Formula & System & Functional & Remark & log10(rate/s⁻¹) per free site from the gas at 1 Torr, 100 °C & log10(rate/s⁻¹) per free site from the gas at 1 Torr, 200 °C & log10(rate/s⁻¹) per free site from the gas at 1 Torr, 300 °C & log10(rate/s⁻¹) per free site from the gas at 1 Torr, 400 °C & log10 k (s⁻¹) for barrier crossing from the adsorbed state, 100 °C & log10 k (s⁻¹) for barrier crossing from the adsorbed state, 200 °C \\
\hline
hydroxylated α-cristobalite SiO2(101) with 4.9 single silanols per nm² & reaction O-VO(OiPr)2* + H2O → O-VO(OH)(OiPr)* + iPrOH (co-reactant's ligand exchange; following O-H* + VO(OiPr)3 → O-VO(OiPr)2* + iPrOH; the grafted V is bonded to one O of the surface), 1.63 nm² cell & transition-state theory on ωB97M-V//r²SCAN+rVV10 & r2SCAN+rVV10 missed its lab check on barriers; the products lie above the transition state; the reference surface relaxed to a lower form & -0.6 & -0.3 & -0.2 & 0.0 & 2.1 & 4.1 \\